DFT results

[r2SCAN meta-GGA] Co68P16Si16 metallic glass (remark: a learned potential made the glass): density = 7.524 g/cm³, mean coordination = 11.5, mean bond length = 2.467 Å, formation energy = -0.199 eV/atom
[r²SCAN+rVV10] amorphous Ti43Al28Hf15Si14 oxide (remark: a learned potential made the glass): density = 4.361 g/cm³, Young's modulus = 125 GPa, mean coordination of the cations = 5.12, mean bond length = 1.896 Å, formation energy = -3.28 eV/atom
[r²SCAN+rVV10] amorphous Al55Si45 oxide (remark: a learned potential made the glass): density = 2.649 g/cm³, Young's modulus = 97.6 GPa, mean coordination of the cations = 4.19, mean bond length = 1.716 Å, formation energy = -3.05 eV/atom
[r²SCAN+rVV10] amorphous 46.6ZnO-24.3SiO2-23.3SnO2-5.8In2O3 (mol%) (remark: a learned potential made the glass): density = 5.253 g/cm³, Young's modulus = 95.5 GPa, mean coordination of the cations = 4.72, mean bond length = 1.962 Å, formation energy = -2.02 eV/atom
[r²SCAN+rVV10] amorphous 56.6MgO-20.5Al2O3-22.9HfO2 (mol%) (remark: a learned potential made the glass): density = 4.710 g/cm³, Young's modulus = 138 GPa, mean coordination of the cations = 4.94, mean bond length = 1.974 Å, formation energy = -3.22 eV/atom
[r2SCAN meta-GGA] amorphous Mo65Ni35 (remark: a learned potential made the glass): density = 9.803 g/cm³, mean coordination = 12.5, mean bond length = 2.725 Å, formation energy = 0.204 eV/atom
[r²SCAN+rVV10] a-Si0.55Al0.4B0.05O0.851N0.616 (remark: a learned potential made the glass): density = 2.869 g/cm³, Young's modulus = 162 GPa, mean coordination of the cations = 4.03, mean bond length = 1.740 Å, formation energy = -2.18 eV/atom
[r2SCAN meta-GGA] Co60Hf19B16Si5 metallic glass (remark: a learned potential made the glass): density = 10.19 g/cm³, mean coordination = 11.8, mean bond length = 2.539 Å, formation energy = -0.188 eV/atom
[r²SCAN+rVV10] amorphous 38ZrO2·35GeO2·27HfO2 (remark: a learned potential made the glass): density = 6.073 g/cm³, Young's modulus = 109 GPa, mean coordination of the cations = 5.67, mean bond length = 2.027 Å, formation energy = -2.99 eV/atom
[r²SCAN+rVV10] amorphous Ge85Ta15 oxide (remark: a learned potential made the glass): density = 4.425 g/cm³, Young's modulus = 60.0 GPa, mean coordination of the cations = 4.36, mean bond length = 1.795 Å, formation energy = -1.93 eV/atom
[r²SCAN+rVV10] a-Ge24Se50Te26 (remark: a learned potential made the glass): density = 4.562 g/cm³, Young's modulus = 16.0 GPa, mean coordination = 2.50, mean bond length = 2.467 Å, formation energy = -0.107 eV/atom
[r²SCAN+rVV10] amorphous Si69Zr21Y10 oxynitride with 61% N (remark: a learned potential made the glass): density = 3.738 g/cm³, Young's modulus = 163 GPa, mean coordination of the cations = 4.61, mean bond length = 1.923 Å, formation energy = -1.97 eV/atom
[r2SCAN meta-GGA] a-Zr60Si26P14 (remark: a learned potential made the glass): density = 5.719 g/cm³, mean coordination = 11.3, mean bond length = 3.005 Å, formation energy = -0.801 eV/atom
[a learned potential] a-Ga10Si8Te82: density = 5.288 g/cm³, number density = 27.97 atoms/nm³, mean coordination = 2.578
[a learned potential] a-As24Sb6Se70: density = 4.392 g/cm³, number density = 32.83 atoms/nm³
[r²SCAN+rVV10] a-Ge23In17Se60 (remark: a learned potential made the glass): density = 4.903 g/cm³, Young's modulus = 25.5 GPa, mean coordination = 3.10, mean bond length = 2.546 Å, formation energy = -0.347 eV/atom
[a learned potential] a-As40S38.4Se21.6: density = 3.460 g/cm³, number density = 35.11 atoms/nm³, mean coordination = 2.404
[r²SCAN+rVV10] amorphous La54Hf46 oxide (remark: a learned potential made the glass): density = 7.439 g/cm³, Young's modulus = 96.3 GPa, mean coordination of the cations = 6.48, mean bond length = 2.319 Å, formation energy = -3.74 eV/atom
[r²SCAN+rVV10] amorphous 62SiO2-29CaO-9TiO2 (mol%) (remark: a learned potential made the glass): density = 2.769 g/cm³, Young's modulus = 66.8 GPa, mean coordination of the cations = 4.73, mean bond length = 1.943 Å, formation energy = -3.13 eV/atom
[r²SCAN+rVV10] a-Hf0.73Y0.13Al0.09Si0.05O1.725N0.11 (remark: a learned potential made the glass): density = 8.190 g/cm³, Young's modulus = 137 GPa, mean coordination of the cations = 6.12, mean bond length = 2.104 Å, formation energy = -3.54 eV/atom
[r²SCAN+rVV10] a-Ge15S40Te29Se16 (remark: a learned potential made the glass): density = 4.027 g/cm³, Young's modulus = 16.6 GPa, mean coordination = 2.36, mean bond length = 2.394 Å, formation energy = -0.0604 eV/atom
[r²SCAN+rVV10] amorphous In56Sn20Mg19Si5 oxide (remark: a learned potential made the glass): density = 6.103 g/cm³, Young's modulus = 124 GPa, mean coordination of the cations = 5.50, mean bond length = 2.104 Å, formation energy = -2.03 eV/atom
[r2SCAN meta-GGA] Fe68B32 metallic glass (remark: a learned potential made the glass): density = 7.109 g/cm³, mean coordination = 11.9, mean bond length = 2.395 Å, formation energy = -0.0266 eV/atom
[r²SCAN+rVV10] amorphous 50.4Al2O3-27.1HfO2-22.6SiO2 (mol%) (remark: a learned potential made the glass): density = 4.385 g/cm³, Young's modulus = 140 GPa, mean coordination of the cations = 4.84, mean bond length = 1.860 Å, formation energy = -3.27 eV/atom
[r²SCAN+rVV10] amorphous Al53Ti47 oxide (remark: a learned potential made the glass): density = 3.532 g/cm³, Young's modulus = 137 GPa, mean coordination of the cations = 5.09, mean bond length = 1.879 Å, formation energy = -3.25 eV/atom
[r2SCAN meta-GGA] Fe64B18P18 metallic glass (remark: a learned potential made the glass): density = 6.754 g/cm³, mean coordination = 11.4, mean bond length = 2.439 Å, formation energy = -0.0954 eV/atom
[r2SCAN meta-GGA] amorphous Ni56Si23Mo14B7 (remark: a learned potential made the glass): density = 7.868 g/cm³, mean coordination = 11.9, mean bond length = 2.500 Å, formation energy = -0.256 eV/atom
[r²SCAN+rVV10] a-Al0.52La0.28Hf0.2O0.885N0.477 (remark: a learned potential made the glass): density = 5.754 g/cm³, Young's modulus = 135 GPa, mean coordination of the cations = 5.22, mean bond length = 2.156 Å, formation energy = -2.76 eV/atom
[r2SCAN meta-GGA] Co38Ni38P24 metallic glass (remark: a learned potential made the glass): density = 7.927 g/cm³, mean coordination = 11.7, mean bond length = 2.464 Å, formation energy = -0.220 eV/atom
[r²SCAN+rVV10] amorphous Hf50Si41La9 oxide (remark: a learned potential made the glass): density = 6.116 g/cm³, Young's modulus = 93.0 GPa, mean coordination of the cations = 5.31, mean bond length = 2.004 Å, formation energy = -3.40 eV/atom
[r²SCAN+rVV10] a-Hf0.57Al0.26Ba0.17O1.504N0.131 (remark: a learned potential made the glass): density = 7.183 g/cm³, Young's modulus = 111 GPa, mean coordination of the cations = 5.85, mean bond length = 2.202 Å, formation energy = -3.37 eV/atom
[r²SCAN+rVV10] amorphous 68.1Al2O3-31.9SiO2 (mol%) (remark: a learned potential made the glass): density = 3.007 g/cm³, Young's modulus = 137 GPa, mean coordination of the cations = 4.48, mean bond length = 1.778 Å, formation energy = -3.15 eV/atom